r²SCAN+rVV10 predicts that the (100) surface of ErInF6 (Fm-3m) (remark: 4f levels left out) has a semilocal EA of 4.45 eV and an ionisation potential from a semi-local functional of 11.21 eV.